Calculated properties

| Formula | Case | Theory | Remark | Result |
|---|---|---|---|---|
| surface reaction CF4_ads → CF3_ads + F_ads on single-crystal W(110) | - | harmonic transition-state theory on RPBE//rev-vdW-DF2 | - | log10 kf(200 °C) in s⁻¹ -2.0; log10 kf(300 °C) in s⁻¹ 0.6; log10 kf(400 °C) in s⁻¹ 2.5; log10(k_rev/s⁻¹) at 300 °C, per site at unit coverages -7.8; log10 of the reactive sticking probability at 300 °C -14.8 |
| surface reaction CH3CH(CH3)OH_ads → CH3C(CH3)OH_ads + H_ads on single-crystal Pt(111) | - | harmonic transition-state theory on optB88-vdW//rev-vdW-DF2 | the same calculation in rev-vdW-DF2 missed its lab check on barriers; further bonds break past the saddle | log10 kf(200 °C) in s⁻¹ 9.2; log10 kf(300 °C) in s⁻¹ 9.9; log10 kf(400 °C) in s⁻¹ 10.4; log10(k_rev/s⁻¹) at 300 °C, per site at unit coverages 7.7; log10 of the reactive sticking probability at 300 °C -0.2 |
| surface reaction CHCHCHCHCH_ads → CHCHCCHCH_ads + H_ads on single-crystal Rh(100) | - | harmonic transition-state theory on optB88-vdW//rev-vdW-DF2 | the same calculation in rev-vdW-DF2 missed its lab check on barriers | log10 kf(200 °C) in s⁻¹ 12.1; log10 kf(300 °C) in s⁻¹ 12.3; log10 kf(400 °C) in s⁻¹ 12.5; log10(k_rev/s⁻¹) at 300 °C, per site at unit coverages 7.5 |
| elementary step *HfHNF → *HfHF + *N on the Hf/N-terminated (100) facet of HfN | - | harmonic transition-state theory on r2SCAN+rVV10//rev-vdW-DF2 | the same calculation in rev-vdW-DF2 missed its lab check on barriers | log10 kf(200 °C) in s⁻¹ -20.9; log10 kf(300 °C) in s⁻¹ -15.0; log10 kf(400 °C) in s⁻¹ -10.8; log10(k_rev/s⁻¹) at 300 °C, per site at unit coverages 6.6 |
| dissociation step *IrCl(CO)3 → *IrCl(CO)2 + *CO on Si/Ir(111) with 7.8 Si atoms per nm² already on the surface | 1.03 nm² cell | harmonic transition-state theory on RPBE//rev-vdW-DF2 | a bond is so stretched that an adsorbate may be little more than its pieces; it may split as it lands; the barrier may be far too high, as the path may not begin at the reactant's lowest pose; only an estimate, as no saddle converged; may be too fast, as any rise to the separated fragments isn't counted | log10 kf(200 °C) in s⁻¹ 6.6; log10 kf(300 °C) in s⁻¹ 7.7; log10 kf(400 °C) in s⁻¹ 8.5 |
| the reaction Ru(dmbd)(CO)3* → Ru(CH3C(CH2)C(CH2)CH2)(CO)3* + H* on Al-terminated RuAl(100) precovered with 1.9 CH3CH(CH2)CH3 per nm² | 1.61 nm² cell, dmbd: 2,3-dimethylbutadiene | harmonic transition-state theory on rev-vdW-DF2 | this method missed its lab check on clean surfaces' barriers; DFT didn't follow the whole path; may be too fast, as any rise to the separated fragments isn't counted | log10 kf(200 °C) in s⁻¹ 0.2; log10 kf(300 °C) in s⁻¹ 2.2; log10 kf(400 °C) in s⁻¹ 3.6 |
| reaction Ru(C2H5)Cp(CO)2* → Ru(C2H4)Cp(CO)2* + H* on Ru(10-11) | - | harmonic transition-state theory on optB88-vdW//rev-vdW-DF2 | the same calculation in rev-vdW-DF2 missed its lab check on barriers; the barrier may be far too high, as the path may not begin at the reactant's lowest pose | log10 kf(200 °C) in s⁻¹ 5.8; log10 kf(300 °C) in s⁻¹ 7.1; log10 kf(400 °C) in s⁻¹ 7.9 |
| the reaction MoCp(CO)2(NO)* → MoCp(CO)(NO)* + CO* on Mo(110) precovered with 9.1 CO per nm² | 1.75 nm² cell | harmonic transition-state theory on RPBE//rev-vdW-DF2 | an adsorbed state may be short-lived; the barrier may be too high, as the path starts above the reactants' lowest state; may be too fast, as any rise to the separated fragments isn't counted | log10 kf(200 °C) in s⁻¹ -4.4; log10 kf(300 °C) in s⁻¹ -1.2; log10 kf(400 °C) in s⁻¹ 1.0 |
| dissociation of adsorbed Si3H8 into adsorbed SiH3SiH2SiH2 and H on the F-covered, Si-terminated Mo3Si(110) surface (14.8 F nm⁻²) | 1.35 nm² cell | harmonic transition-state theory on RPBE//rev-vdW-DF2 | the surface itself rearranges; the layer rearranges into a lower form than its reference; it may split as it lands; the layer has a lower arrangement that the search missed; counts from the reactant's rearranged layer; the top may be too high, as its layer is in a higher form than the reactant's; may include a further rebuilding of the surface; the reactant is unbound in this method, so this means little | log10 kf(200 °C) in s⁻¹ -2.4; log10 kf(300 °C) in s⁻¹ -0.1; log10 kf(400 °C) in s⁻¹ 1.6 |
| surface Co(CH2CHCH2)(CO)3 splitting into Co(CH2CHCH2)(CO)2 and CO, all adsorbed, on Co/Si-terminated CoSi(100) precovered with 2.6 N(CH3)2 per nm² | 1.56 nm² cell | harmonic transition-state theory on rev-vdW-DF2 | this method missed its lab check on clean surfaces' barriers; an adsorbed state may be short-lived; may be too fast, as any rise to the separated fragments isn't counted | log10 kf(200 °C) in s⁻¹ 11.8; log10 kf(300 °C) in s⁻¹ 12.1; log10 kf(400 °C) in s⁻¹ 12.3 |
| the reaction PH3* → PH2* + H* on Co/Si-terminated CoSi2(110) | - | harmonic transition-state theory on optB88-vdW//rev-vdW-DF2 | the same calculation in rev-vdW-DF2 missed its lab check on barriers | log10 kf(200 °C) in s⁻¹ 3.8; log10 kf(300 °C) in s⁻¹ 5.3; log10 kf(400 °C) in s⁻¹ 6.3; log10(k_rev/s⁻¹) at 300 °C, per site at unit coverages 5.6; log10 of the reactive sticking probability at 300 °C -0.1 |
| the reaction COH* → OH* + C* on Al-terminated Ni2Al3(10-11) | - | harmonic transition-state theory on optB88-vdW//rev-vdW-DF2 | the same calculation in rev-vdW-DF2 missed its lab check on barriers | log10 kf(200 °C) in s⁻¹ 11.5; log10 kf(300 °C) in s⁻¹ 11.6; log10 kf(400 °C) in s⁻¹ 11.7; log10(k_rev/s⁻¹) at 300 °C, per site at unit coverages -8.5 |
| iodine transfer to the surface (SiH2I2* → SiH2I* + I*) on tetragonal WSi2(112) with Si termination and an initial I adatom density of 5.6 nm⁻² | 1.24 nm² cell | harmonic transition-state theory on optB88-vdW//rev-vdW-DF2 | the same calculation in rev-vdW-DF2 missed its lab check on clean surfaces' barriers; the surface itself rearranges; the layer has a lower arrangement that the search missed; the layer rearranges into a higher form than its reference, and a lower one may exist; may include a further rebuilding of the surface | log10 kf(200 °C) in s⁻¹ -8.2; log10 kf(300 °C) in s⁻¹ -4.6; log10 kf(400 °C) in s⁻¹ -2.1 |
| dissociation of adsorbed Si3H8 to adsorbed SiH3SiHSiH3 and H on Sc/Si-terminated ScSi(010) (unit cell with c < a < b) | - | harmonic transition-state theory on r2SCAN+rVV10//rev-vdW-DF2 | the same calculation in rev-vdW-DF2 missed its lab check on barriers; it probably has a faster way to split | log10 kf(200 °C) in s⁻¹ 9.0; log10 kf(300 °C) in s⁻¹ 10.1; log10 kf(400 °C) in s⁻¹ 10.9; log10(k_rev/s⁻¹) at 300 °C, per site at unit coverages 7.8; log10 of the reactive sticking probability at 300 °C 0.0 |
| reaction Al(EtCp)Cl2* → AlCl2* + (EtCp)* on Al-terminated NiAl(100) | - | harmonic transition-state theory on rev-vdW-DF2 | this method missed its lab check on barriers; an adsorbate's ring lies on the surface, and has nearly left its metal | log10 kf(200 °C) in s⁻¹ 12.3; log10 kf(300 °C) in s⁻¹ 12.4; log10 kf(400 °C) in s⁻¹ 12.4 |
| Zr(CH3)I3* → ZrI3* + CH3* on D0₂₃ ZrAl3(110) (Al-terminated) | - | harmonic transition-state theory on optB88-vdW//rev-vdW-DF2 | the same calculation in rev-vdW-DF2 missed its lab check on barriers | log10 kf(200 °C) in s⁻¹ 7.3; log10 kf(300 °C) in s⁻¹ 8.4; log10 kf(400 °C) in s⁻¹ 9.1; log10(k_rev/s⁻¹) at 300 °C, per site at unit coverages 9.2 |
| reaction TaH2(NH2)Cp2* → TaH(NH2)Cp2* + H* on N-terminated ε-TaN(10-11) | - | harmonic transition-state theory on rev-vdW-DF2 | this method missed its lab check on barriers; an H atom lies under the surface at this top, so a lower path may exist | log10 kf(200 °C) in s⁻¹ 4.9; log10 kf(300 °C) in s⁻¹ 6.3; log10 kf(400 °C) in s⁻¹ 7.3 |
| SiF2N(CH3)2* dissociation to SiFN(CH3)2* + F* on the Ti5Si3(0001) surface exposing both Si and Ti | - | harmonic transition-state theory on rev-vdW-DF2 | this method missed its lab check on barriers; the program warned about an electronic state; the barrier may be too low, as DFT didn't follow the whole path | log10 kf(200 °C) in s⁻¹ 7.1; log10 kf(300 °C) in s⁻¹ 8.1; log10 kf(400 °C) in s⁻¹ 8.8; log10(k_rev/s⁻¹) at 300 °C, per site at unit coverages 0.2 |
| reaction H2* + Cl* → HCl* + H* on Si-terminated NiSi2(111) precovered with 9.5 Cl per nm² | 1.15 nm² cell | harmonic transition-state theory on r2SCAN+rVV10//rev-vdW-DF2 | the same calculation in rev-vdW-DF2 missed its lab check on clean surfaces' barriers; the surface itself rearranges; the barrier may be too high, as the path starts above the reactants' lowest state; the layer rearranges into a higher form than its reference, and a lower one may exist; DFT didn't follow the whole path | 200 °C forward rate constant per site at unit coverages, log10(k/s⁻¹) -9.6; 300 °C forward rate constant per site at unit coverages, log10(k/s⁻¹) -6.2; 400 °C forward rate constant per site at unit coverages, log10(k/s⁻¹) -3.8; log10(k_rev/s⁻¹) at 300 °C, per site at unit coverages -6.4 |
| the reaction Cu(Cp)* → Cu* + (Cp)* on Al/Cu-terminated θ-CuAl2(101) | - | harmonic transition-state theory on rev-vdW-DF2 | this method missed its lab check on barriers; the saddle has no imaginary mode on a rigid slab; the surface itself rearranges | log10 kf(200 °C) in s⁻¹ 10.1; log10 kf(300 °C) in s⁻¹ 10.6; log10 kf(400 °C) in s⁻¹ 10.9; log10(k_rev/s⁻¹) at 300 °C, per site at unit coverages 11.1 |
| dissociation of adsorbed SiCl2I2 into adsorbed SiClI2 and Cl on Ni/Si-terminated NiSi(010) (b < a < c setting) | - | harmonic transition-state theory on RPBE//rev-vdW-DF2 | the path may rise further; only an estimate, as no saddle converged; the reactant is unbound in this method, so this means little | log10 kf(200 °C) in s⁻¹ 9.6; log10 kf(300 °C) in s⁻¹ 10.0; log10 kf(400 °C) in s⁻¹ 10.3 |
| reaction CCHCHCHC* → CHCHCHC* + C* on Ru/Si-terminated CsCl-type RuSi(110) precovered with 14.4 Si per nm² | 0.97 nm² cell | harmonic transition-state theory on r2SCAN+rVV10//rev-vdW-DF2 | the same calculation in rev-vdW-DF2 missed its lab check on clean surfaces' barriers; the surface itself rearranges; the barrier may be too high, as the path starts above the reactants' lowest state; the layer rearranges into a higher form than its reference, and a lower one may exist | log10 kf(200 °C) in s⁻¹ -4.9; log10 kf(300 °C) in s⁻¹ -1.8; log10 kf(400 °C) in s⁻¹ 0.4; log10(k_rev/s⁻¹) at 300 °C, per site at unit coverages 4.0 |
| dissociation of SiH2I2* into SiHI2* and H* on the Si-terminated C54 TiSi2(111) surface precovered with 8.8 Br atoms/nm² | 1.36 nm² cell | harmonic transition-state theory on RPBE//rev-vdW-DF2 | the surface itself rearranges; the layer rearranges into a lower form than its reference; the layer has a lower arrangement that the search missed; the barrier may be too high, as the path starts above the reactants' lowest state; counts from the reactant's rearranged layer; the top may be too high, as its layer is in a higher form than the reactant's; the search may have missed a lower arrangement of the layer; may include a further rebuilding of the surface; the layer is metastable; the reactant is unbound in this method, so this means little | log10 kf(200 °C) in s⁻¹ -16.3; log10 kf(300 °C) in s⁻¹ -11.2; log10 kf(400 °C) in s⁻¹ -7.6 |
| SiClF2* scission to SiF2* + Cl* on Si-terminated ZrSi2 (021) (axis convention c < a < b) | - | harmonic transition-state theory on optB88-vdW//rev-vdW-DF2 | the same calculation in rev-vdW-DF2 missed its lab check on barriers | log10 kf(200 °C) in s⁻¹ 6.3; log10 kf(300 °C) in s⁻¹ 7.3; log10 kf(400 °C) in s⁻¹ 8.1; log10(k_rev/s⁻¹) at 300 °C, per site at unit coverages 3.2 |
| the reaction SiH3N(CH3)2* → N(CH3)2* + SiH3* on Si-terminated TaSi2(10-12) precovered with 7.9 CH3 per nm² | 1.53 nm² cell | harmonic transition-state theory on RPBE//rev-vdW-DF2 | the surface itself rearranges; an adsorbed state may be short-lived; it may split as it lands; the layer has a lower arrangement that the search missed; the saddle has no imaginary mode on a rigid slab; the layer rearranges into a higher form than its reference, and a lower one may exist; may be too fast, as any rise to the separated fragments isn't counted; the reactant is unbound in this method, so this means little | log10 kf(200 °C) in s⁻¹ -19.0; log10 kf(300 °C) in s⁻¹ -14.1; log10 kf(400 °C) in s⁻¹ -10.6 |
| reaction Ti(CH3)Cl3* → TiCl3* + CH3* on Al-terminated γ-TiAl(110) precovered with 17.5 Al per nm² | 1.37 nm² cell | harmonic transition-state theory on optB88-vdW//rev-vdW-DF2 | the same calculation in rev-vdW-DF2 missed its lab check on clean surfaces' barriers; the path may rise further; only an estimate, as no saddle converged; may be too fast, as any rise to the separated fragments isn't counted | log10 kf(200 °C) in s⁻¹ 11.4; log10 kf(300 °C) in s⁻¹ 11.6; log10 kf(400 °C) in s⁻¹ 11.7; log10 of the reactive sticking probability at 300 °C -0.2 |
| the reaction Al(CH3CH(CH2)CH3)2(hfac)* → Al(CH3CH(CH2)CH3)2* + hfac* on Al/Cu-terminated η2-CuAl(001) (axes b < c < a) | hfac: hexafluoroacetylacetonate | harmonic transition-state theory on rev-vdW-DF2 | this method missed its lab check on barriers; only an estimate, as no saddle converged | log10 kf(200 °C) in s⁻¹ 0.7; log10 kf(300 °C) in s⁻¹ 3.0; log10 kf(400 °C) in s⁻¹ 4.6; log10(k_rev/s⁻¹) at 300 °C, per site at unit coverages 7.7; log10 of the reactive sticking probability at 300 °C 0.0 |
| the reaction SiH3CH3* → SiH2CH3* + H* on Si-terminated tetragonal MoSi2(112) precovered with 2.4 (CH3)3CN per nm² | 1.65 nm² cell | harmonic transition-state theory on optB88-vdW//rev-vdW-DF2 | the same calculation in rev-vdW-DF2 missed its lab check on clean surfaces' barriers | log10 kf(200 °C) in s⁻¹ -2.2; log10 kf(300 °C) in s⁻¹ 0.0; log10 kf(400 °C) in s⁻¹ 1.5; log10(k_rev/s⁻¹) at 300 °C, per site at unit coverages -3.1; common logarithm of the reaction probability per surface collision from the gas phase at 300 °C, layer blocking not included -11.6 |